First-principles data

Formula & Space group & Functional & Effective mass of electrons [m0] \\
\hline
BrCl$_{4}$Li$_{5}$ & R$\bar{3}$m & PBE & 0.46 \\